Simulation summary

B2GP-PLYP-D3(BJ)//ωB97X-D3(BJ) run on gaseous AlF(NH2)2, name: diamidofluoroaluminium finished: vertical ionization energy = 9.74 eV
PBE0-D3(BJ)//ωB97X-D3(BJ) run on gaseous WO(OH)2, name: dihydroxooxotungsten (remark: not checked against measurements) finished: vertical ionization energy = 7.94 eV, adiabatic ionization energy = 7.76 eV, vertical electron affinity = 0.23 eV, adiabatic electron affinity = 0.89 eV, anion vertical detachment energy = 1.48 eV